Q: What does r²SCAN give for the neutral point defect V(Cd) in cadmium oxide in I4/m (cell size N_atoms = 24)?
A: The M_tot per cell is 2 μB.

Q: What does GGA-PBEsol give for the neutral point defect Vac(Ca) (site 2 of 3) in Ca₅VO₆ in C2/m (cell size N_atoms = 36) (remark: not the ground state)?
A: The M_tot per cell is 7 μB and the largest local spin magnetic moment μ_spin is 2.210 μB.

Task: estimate the vdW-DF-C09 result for the point defect Hf(Bi) in Na₂InBiI₆ in R3 (1 in every 4 substituted).
Answer: M_tot per cell 0.998 μB and largest local spin magnetic moment μ_spin 0.590 μB

Q: What does GGA-PBEsol give for the point defect Nb(Ga) in 2H beta-gallium selenide (1 in every 16 substituted)?
A: The M_tot per cell is 2 μB and the largest local spin magnetic moment μ_spin is 1.165 μB.

Q: What does GAM give for Na substituting for Hf in tetragonal SrHfO3 in I4/mcm (25% Na)?
A: The M_tot per cell is 3.002 μB and the largest local spin magnetic moment μ_spin is 0.480 μB.

Task: estimate the r²SCAN result for Ti substituting for As (3-fold site) in As2Se3 in C2/m (1 in 12).
Answer: M_tot per cell 1 μB and largest local spin magnetic moment μ_spin 0.777 μB

Q: What does BEEF-vdW give for the point defect Sb(Te) (site 3 of 4) in ordered ZnSe₀.₅Te₀.₅ in P3m1 (1 in every 12 substituted) (remark: doubtful: the moment doesn't fit the electron count, so bands are partly filled on this k-mesh)?
A: The M_tot per cell is 0.542 μB and the largest local spin magnetic moment μ_spin is 0.074 μB.

Task: estimate the PBEsol+U result for the neutral point defect V(Ba) in BaZnCr₂O₈ in R-3 (cell size N_atoms = 48).
Answer: M_tot per cell 1.999 μB and largest local spin magnetic moment μ_spin 0.110 μB

Task: estimate the HISS result for the point defect Si(As) in a sheet of GeAsSe (1 in every 12 substituted) (remark: doubtful: the k-mesh, or the interpolation on it, may be too coarse).
Answer: M_tot per cell 1 μB and largest local spin magnetic moment μ_spin 0.290 μB

Q: What does HISS give for the point defect Se(Cl) in a sheet of ZrBrCl (8.33% Se doping)?
A: The M_tot per cell is 1 μB and the largest local spin magnetic moment μ_spin is 0.626 μB.

Q: What does MS-B86bl give for the point defect Sb(Mg) in Mg₆TiO₈ in Fm-3m (1 in every 24 substituted) (remark: doubtful)?
A: The M_tot per cell is 1 μB.

Task: estimate the GGA-PBEsol result for a neutral Th vacancy (6-fold site) in Th3N4 in R-3m (28-atom cell) (remark: doubtful).
Answer: M_tot per cell 0.175 μB and largest local spin magnetic moment μ_spin 0.018 μB

Task: estimate the r2SCAN+rVV10 result for Se substituting for F (site 1 of 3) in Na3ScF6 in P21/c (1 in 24).
Answer: M_tot per cell 1 μB and largest local spin magnetic moment μ_spin 0.627 μB

Q: What does LDA give for the point defect Rh(Ge) in germanium disulfide in P4₂/nmc (1 in every 8 substituted) (remark: doubtful)?
A: The M_tot per cell is 0.065 μB and the largest local spin magnetic moment μ_spin is 0.014 μB.

Task: estimate the r²SCAN result for the point defect Sb(Se) in ordered BeSe₀.₅Te₀.₅ in P-4m2 (1 in every 16 substituted).
Answer: M_tot per cell 1 μB and largest local spin magnetic moment μ_spin 0.202 μB

Q: What does r²SCAN give for the point defect As(Se) (site 2 of 3) in La₃AgSnSe₇ in P6₃ (1 in every 14 substituted) (remark: doubtful)?
A: The M_tot per cell is 0.333 μB and the largest local spin magnetic moment μ_spin is 0.101 μB.